Compound; Symmetry; Case; Method; Remark; Result
CuAu-ordered Ga0.5Al0.5As; P-4m2; Pt-on-Al substitution, an ordered alloy, in the growth that favours it most, with chemical potentials relative to the elements of -1.24 eV for Pt and -0.98 eV for Al; r2SCAN with HSE06 band edges; not checked against measurements; "ΔEf(q = +2) with the Fermi energy at the VBM 2.19 eV; ΔEf(q = +1) with the Fermi energy at the VBM 2.29 eV; ΔEf(q = 0) with the Fermi energy at the VBM 2.74 eV; ΔEf(q = -1) with the Fermi energy at the VBM 3.63 eV; ΔEf(q = -2) with the Fermi energy at the VBM 5.19 eV; ΔEf(q = -3) with the Fermi energy at the VBM 7.17 eV"
an isolated pair of neutral Kr and I atoms; -; lowest electronic state found, relative to the separate atoms; scalar-relativistic ωB97M-V; not checked against measurements; interaction energy ΔE_int at 3.5 Å -0.025 eV
reaction Ir(cyclo[CCH2CH2CHCHCH2CH2CH])(MeCp)* → Ir(MeCp)* + cyclo[CCH2CH2CHCHCH2CH2CH]* on Ir(211); -; -; rev-vdW-DF2; this method missed its lab check; ETS − EIS, with the adsorbed reactant as initial state 0.05 eV
reaction CN* → C* + N* on Ni-terminated δ-Ni2Si(100) (axes b < a < c); -; -; rev-vdW-DF2; "the surface itself rearranges; a much lower path may exist"; "carbon-nitrogen distance in the activated complex (bond being broken) 1.94 Å; magnitude of the imaginary vibrational wavenumber at the saddle point, slab kept rigid 152 cm-1; net Bader charge of the adsorbate at the transition state -1.99 e; ZPE(TS) − ZPE(reactant state) -0.05 eV"
SiOC(CH3)(CHC(CH3)(O))(ads) on Pt(111); -; -; rev-vdW-DF2; "this method missed its lab check; some starts fell apart, so it may be short-lived"; ΔE_form (ref. CH4(g), H2O(g), SiH4(g), H2(g)) 2.31 eV
wurtzite-type GaN substituted with magnesium on 18.8% of the cation sites and compensating nitrogen vacancies on 6.25% of the nitrogen sites; -; stress-free, one quasi-random Ga39Mg9N45 cell, single domain; r2SCAN+rVV10; -; "clamped-ion term e33^(0) -0.61 C/m²; ionic contribution to the piezoelectric coefficient e33 1.55 C/m²; elastic constant C33 without internal-strain relaxation 385 GPa"
polar orthorhombic (Pca21) HfO2; -; (011) film at +3% biaxial strain, uniform polarization reversal with oxygen crossing the cation planes, through Pbcm; LDA; "the same calculation in r2SCAN+rVV10 missed its lab check; real films switch at far lower fields"; "intrinsic Ec from the steepest slope of the path (forward) 16.6 MV/cm; intrinsic coercive field from the maximum slope of the switching path, backward 16.6 MV/cm"
bare a-InGaZnO4; -; "surface Zn atom (bonded to H and 3 O; 1.7 Å below the adsorbate-free surface's top heavy atom) beside intact adsorbed SiHMe3, coverage 0.86 per nm²"; r2SCAN ΔSCF on r2SCAN+rVV10 geometries; "its lab check passed, but had no case like this; one small patch, and a learned potential made the glass; its calibration, in a metal, may not carry over; at best metastable, as a reacted form is lower"; Zn 2p3/2 core ionization energy (relative to the vacuum level of the surface with no adsorbate, calibrated using one experimental peak) 1027.66 eV
gas-phase dissociative electron attachment e⁻ + BMe2(OCH2CF3) → BMe(OCH2CF3)⁻ + CH3; -; -; PBE0-D3(BJ)//ωB97X-D3(BJ); not checked against measurements; thermochemical threshold Eth(0 K) 3.91 eV
a-InGaO (In:Ga = 1:2); -; "O atom (bonded to 1 In and 2 Ga; 3.27 Å from the defect) at interstitial H (charge -1; as H on metal; nearest metals Ga at 1.5 Å, Ga at 2.2 Å, Ga at 2.8 Å, Ga at 3.1 Å and Ga at 3.7 Å)"; HSE06 on r2SCAN geometries; "such values missed their lab check; a learned potential made the glass; usually not the lowest form at this charge; includes a lasting rearrangement of the glass"; oxygen-17 quadrupolar coupling C_Q -5.72 MHz
YAG garnet; -; interstitial Si; r2SCAN with HSE06 band edges; "a lower state may be missing; an unsure finite-size correction"; "zero-phonon line (ZPL) for hole capture at q = +2 3.39 eV; Franck-Condon shift dFC for capture of a hole by a center of charge +2 1.46 eV; mean energy of the phonons coupled to hole capture by a centre of charge +2 77 meV; S (Huang–Rhys, lower bound) for h⁺ capture at q = +2 19.0; classical NMP hole-capture barrier (initial charge state +2) 0.64 eV; full width at half maximum of the emission band at 300 K for hole capture at charge +2 0.83 eV"
osmium film strained to the in-plane lattice constant of monolayer MoS2; -; -; r2SCAN+rVV10; this method missed its lab check on wetting; "incremental formation energy per atom of layer 1 vs. unstrained bulk metal (negative values indicate wetting) 3.80 eV; ΔE per atom for adding monolayer 2 from unstrained bulk metal 0.88 eV; ΔE per atom for adding monolayer 3 from unstrained bulk metal 0.93 eV; difference in surface energy between the 1 ML-covered and clean substrate, film atoms referenced to the bulk metal 6.98 J/m2; binding energy per atom of the first monolayer relative to free atoms (positive = bound) 4.76 eV"
O vacancy in the vicinity of the a-InGaZnO4/a-HfO2 interface; -; 2.6 Å into the amorphous InGaZnO4 from interface 2, total charge 0, reaction: the O vacancy + H2 → 2 H on its cations; HSE06; "one path at one site in one model; not checked against measurements"; "ETS − EIS 0.58 eV; reverse barrier 1.13 eV; energy of reaction (final minus initial state) -0.55 eV"
aqueous [Cu(C2H4N4)(H2O)2]⁺; -; "T-shaped, singlet, ligand bound by 1 ring N, protonated at ring N; ligand, in any protonation state: 3-amino-1,2,4-triazole"; B3LYP-D4/C-PCM with 12 explicit outer waters; a structure keeps a stray imaginary mode; "average Cu–N bond distance to the ligand ring 1.937 Å; mean Cu–O(water) bond distance 2.176 Å; total number of HBs donated to the outer solvating waters 7; total number of HBs accepted from the outer solvating waters 2"
methylated a-SiO2 representing SiOCH, with surface densities of 2.8 nm⁻² for Si-CH3 and 1.4 nm⁻² for OH; -; reaction O-H* + CoCp(CO)2 → O-Co(CO)2* + CpH (CoCp(CO)2 = dicarbonyl(cyclopentadienyl)cobalt), 1.45 nm² cell, gas at 10 Pa; transition-state theory on HSE06-D3(BJ)//r2SCAN+rVV10; "not checked against measurements; a structure isn't fully relaxed; one patch of a glass that a learned potential made; the slab may have a lower form"; "−kB d ln k_des/d(1/T) of the gaseous product at 250 °C 0.59 eV; log10 of the desorption rate constant of the gaseous product in s⁻¹ at 250 °C 11.6"
clean TiN(100); -; "tetrakis(dimethylamido)zirconium adsorbed on a full inhibitor layer of acetylacetone (enol) (bound by Hacac → C5H7O2* + ½ H2; 3.4 per nm²), less one molecule per cell,, 1.78 nm² cell, gas at 10 Pa"; transition-state theory on r2SCAN+rVV10; "not checked against measurements; with estimated vibrations"; log10 of the equilibrium fractional coverage of the molecular (non-dissociated) precursor state at 250 °C, ignoring its reactions -8.4
clean (0001)-oriented α-Al2O3 surface; -; "surface Al atom (bonded to 3 O, and to F of the adsorbate; 0.7 Å above the adsorbate-free surface's top heavy atom; one of 2 alike) beside reacted MoF6 (split into F4Mo (on Al and O) and 2 × F (on Al)), coverage 0.73 per nm²"; r2SCAN ΔSCF on r2SCAN+rVV10 geometries; "its lab check passed, but had no case like this; other products may be lower"; "Al 2p3/2 binding energy shift relative to the substrate peak 0.18 eV; Al 2p3/2 CLS in the initial-state approximation, relative to the substrate peak -0.40 eV; final-state contribution to the Al 2p3/2 core-level shift relative to the substrate peak 0.58 eV"
a-Ta2O5 (4.7 OH/nm²); -; dicarbonyl(cyclopentadienyl)(ethyl)ruthenium adsorbed, 1.27 nm² cell, gas at 10 Pa; transition-state theory on rev-vdW-DF2//r2SCAN+rVV10; "not checked against measurements; one patch of a glass that a learned potential made; the slab has a lower form"; log10 of the equilibrium fractional coverage of the molecular (non-dissociated) precursor state at 250 °C, ignoring its reactions -5.7
isolated system of one neutral neon atom and one neutral titanium atom; -; lowest electronic state found, relative to the separate atoms; scalar-relativistic CCSD(T); not checked against measurements; "interaction energy ΔE_int at 1.5 Å 5.558 eV; interaction energy ΔE_int at 1.6 Å 3.589 eV; interaction energy ΔE_int at 1.8 Å 1.627 eV; interaction energy ΔE_int at 2 Å 0.879 eV; interaction energy ΔE_int at 2.2 Å 0.561 eV; interaction energy ΔE_int at 2.4 Å 0.386 eV"
a-In–Ga–Zn–O with cation ratio In:Ga:Zn = 4:2:3; -; "O atom (bonded to 2 In and 1 Zn; 2.88 Å from the defect) at interstitial H (charge -1; as a hydroxyl; nearest metals Zn at 2.6 Å, In at 2.6 Å, In at 2.7 Å, Ga at 2.8 Å and Ga at 3.1 Å)"; r2SCAN; "such values missed their lab check; a learned potential made the glass; it may ionize in a larger cell; metals trap two of the electrons, and in HSE06 such forms are almost never as stable as charge +1"; "oxygen-17 quadrupolar coupling C_Q 5.44 MHz; quadrupolar asymmetry parameter ηQ 0.53"
4H-SiC; P63mc; Zn on C's site, 4H polytype, hexagonal (h) C site, charge -1, 1 unpaired electron, no free-carrier scattering, 1e20 defects/cm³, averaged over directions; r2SCAN + T-matrix and Boltzmann transport; "this method missed its lab check on dopants that give free carriers; the defect's scattering is probably a little low; leaves out scattering by the defect's spin or reorientation; rough, as its electronic state depends on the k-points"; "300 K lattice thermal conductivity with phonon MFPs boundary-limited to 20 nm 21.3 W/(m K); 300 K lattice thermal conductivity with phonon MFPs boundary-limited to 100 nm 38.9 W/(m K); 300 K lattice thermal conductivity with phonon MFPs boundary-limited to 1000 nm 58.2 W/(m K)"
a-In–Ga–Zn–O with cation ratio In:Ga:Zn = 1:3:2; -; "O atom (bonded to 1 In, 1 Ga and 1 Zn; 2.73 Å from the defect) at interstitial H (charge -1; as a hydroxyl; nearest metals Ga at 2.3 Å, Zn at 2.6 Å, Ga at 2.7 Å, Zn at 2.9 Å and Zn at 3.3 Å)"; HSE06 on r2SCAN geometries; "such values missed their lab check; a learned potential made the glass; metals trap two of the electrons, and in HSE06 such forms are almost never as stable as charge +1"; oxygen-17 quadrupolar coupling C_Q 4.22 MHz
wurtzite aluminum nitride; P6_3mc; interstitial As; DD-RSH-CAM; this charge state isn't settled; "nearest-neighbour As–N distance, charge state +3 1.84 Å; nearest-neighbour As–N distance, charge state 0 1.78 Å; nearest-neighbour As–N distance, charge state -1 1.86 Å"
gaseous MeCHO; -; name: acetaldehyde; ωB97X-D3(BJ); -; "shortest C–H bond 1.090 Å; longest C–H bond distance 1.111 Å; distance between the C atoms 1.503 Å; bond distance d(C–O) 1.203 Å"
gas-phase reaction Hf(CH3)2Cp2 + Si(OH)(CH3)(OSiH3)2 → Hf(OSi(CH3)(OSiH3)2)(CH3)Cp2 + CH4; -; "second reactant: a molecular model of a silanol beside a methyl; surface modeled: a low-k organosilicate"; transition-state theory with Eckart tunneling on PBE0-D3(BJ)//ωB97X-D3(BJ); "not checked against measurements; overstated, as the saddle lies below the reactants"; "log10 rate constant (cm3 molecule-1 s-1, 100 °C, high-P limit) -18.5; log10 rate constant (cm3 molecule-1 s-1, 200 °C, high-P limit) -18.5; log10 rate constant (cm3 molecule-1 s-1, 300 °C, high-P limit) -18.5; log10 rate constant (cm3 molecule-1 s-1, 400 °C, high-P limit) -18.4"
Mo3Al; Pm-3n; Mo self-interstitial, in an open site, not as a dumbbell, lowest such form found; r2SCAN + dilute-defect thermodynamics with r2SCAN vibrations; not checked against measurements; "log10 of the equilibrium defect site fraction (per lattice site) at 400 °C, on-stoichiometry -52.0; log10 ceq (per lattice site) at 400 °C, Al-rich by 0.2 at.% -53.7; log10 ceq (per lattice site) at 400 °C, Mo-rich by 0.2 at.% -50.3"
atomic F adsorbed on Ru/Si-terminated CsCl-type RuSi(110); -; -; detailed balance with unit sticking on r2SCAN+rVV10//rev-vdW-DF2; the same calculation in rev-vdW-DF2 missed its lab check on binding energies; "log₁₀ of the desorption rate coefficient in s⁻¹ at 200 °C -33.0; log₁₀ of the desorption rate coefficient in s⁻¹ at 300 °C -24.7; log₁₀ of the desorption rate coefficient in s⁻¹ at 400 °C -18.9"
one added water molecule (whole or as two hydroxyls) in amorphous In-Zn oxide (In:Zn = 1:3); -; at a site beside a void where it rests at charge 0 as two hydroxyls, with O bonded to Zn at 2.00 Å, Zn at 2.20 Å, In at 2.30 Å, and O bonded to Zn at 2.04 Å, Zn at 2.15 Å, Zn at 2.19 Å; HSE06 (relaxed in HSE06); "a learned potential made the glass; not checked against measurements, and a related check on crystals missed; one site in one model; includes a lasting rearrangement of the glass"; dissociation energy ΔE_diss (intact molecule → two hydroxyls) -0.09 eV
TiF4 adsorbed on Si/Ti-terminated Ti5Si3(0001); -; -; rev-vdW-DF2; the program warned about an electronic state; "adsorption-induced change in zero-point energy 0.01 eV; net atoms-in-molecules (AIM) charge of the adsorbate -1.05 e; ΔΦ_ads at an area of 1.44 nm² per adsorbate 0.12 eV; largest harmonic frequency of the adsorbed species 696 cm-1"
a single Mo adatom on Co(0001) with Mg in a quarter of its top layer; -; -; RPBE; "the same calculation in r2SCAN+rVV10 missed its lab check on metal adatoms; the adatom is metastable, as it's lower once it enters or rearranges the surface; the added element's arrangement is assumed"; adatom adsorption energy, E_ads = E(slab+atom) − E(slab) − E(atom) -3.744 eV
rutile (titanium dioxide); -; interstitial H; DD-RSH-CAM; not checked against measurements; full width at half maximum of the emission band at 300 K for hole capture at charge 0 0.68 eV
a vacancy of O at the 180° domain wall on (11-20) in wurtzite ZnO; -; the armchair inversion boundary, charge +2, one defect per 116 Å² of wall, wall moving held flat; r2SCAN+rVV10; not checked against measurements; domain-wall motion barrier without the defect, for the same wall area 0.975 eV